## TS of the protolysis TaF₅(g) + CH₃C(O)OH(g) → Ta(CH₃C(O)O)F₄(g) + HF(g), S = 0 pathway
ωB97X-D3(BJ) results
length of the Ta-F bond being cleaved: 2.29 Å
bond order (Mayer) of the Ta–F bond undergoing cleavage: 0.32
length of the H-O bond being cleaved: 1.51 Å
bond order (Mayer) of the H–O bond undergoing cleavage: 0.12
forming Ta–O bond length: 2.11 Å
Mayer bond order of the incipient Ta···O bond: 0.86